First-principles data

According to TM, Pb2SeO4F2 [C2/c] (remark: doubtful: it includes the strain energy of another functional's geometry) has an enthalpy of formation of -1.5 eV atom⁻¹.
According to LDA, ordered Cd$_{0.5}$Mg$_{0.25}$Zn$_{0.25}$O [P1] has an electron effective mass m* of 0.13 m₀.
At the HSE06 level, the (11$\bar{2}$0) Al$_3$Ni$_2$CoRu$_2$ surface [R3m] (8.2 Å film) shows a work function of 4.7 eV.
According to r²SCAN, the (101) NiMg$_5$ surface [P4/mmm] (9.0 Å film) has a surface energy σ of 0.9 J/m^2.
According to HSE06, AcCsS$_2$ [R3m] has a cell volume per atom of 35 Å^3/atom.
According to PBEsol, Ta$_2$FeBa$_3$O$_9$ [P$\bar{3}$m1] has a DOS within ~0.4 eV of E$_F$ of 0.198 states/eV per atom, a spin polarization around the Fermi energy of -99.96 % and a max. atomic spin moment m$_s$ of 3.558 μ_B.
According to HSE12s, substitutional S on the Se site (SSe) (site 2 of 2) in niobium(IV) selenide [P6$_3$/mmc] (1 in 32) (remark: doubtful: the cells may differ in a second way, such as a distortion that only some of them made, so their differences needn't come from the stated change) has a DOS within ~0.4 eV of E$_F$ of 0.482 states/eV per atom.
At the PBEsol level, a neutral Po vacancy in Rb2PoBr6 [I4/m] (36-atom cell) (remark: doubtful: the moment doesn't fit the electron count, so bands are partly filled on this k-mesh) shows a total spin moment per cell of 1.829 μ_B and a max. atomic spin moment m$_s$ of 0.328 μ_B.
At the PBEsol level, the (001) WP$_4$ surface [C2/c] (5.4 Å film) shows a work function of 5.1 eV.
At the HSE06 level, a 2D sheet of GST-124 [R3m] (2 layers) (remark: doubtful) shows an E$_{vac}$ − E$_{VBM}$ of 5.4 eV.
According to HSE06, the (11$\bar{2}$0) Cu$_2$NiCo surface [P3m1] (6.2 Å film) has a DOS within ~0.2 eV of E$_F$ of 0.218 states/eV per atom, a spin polarization around the Fermi energy of 0.13 % and a max. atomic spin moment m$_s$ of 2.223 μ_B.
According to r2SCAN+SOC, a neutral Mg vacancy in Mg2Ga5 [I4/mmm] (28-atom cell) has a DOS within ~0.4 eV of E$_F$ of 0.285 states/eV per atom.